DFT-HSE06 run on CaRuAsF (P4/nmm) finished: density of states within about 0.2 eV of the Fermi energy = 0.133 states/eV per atom
rVV10 run on AlBNP (R3m), Zn_Al, site fraction 1/13 finished: substitution energy = 1.96 eV
DFT-HSE06 run on ordered Hf0.5Zr0.5NbN2 (C2/m) finished: formation energy per atom = -1.47 eV per atom
mBEEF run on Ca-Pt-In compound Ca3Pt2In3 (P31m) finished: density of states within about 0.4 eV of the Fermi energy = 0.523 states/eV per atom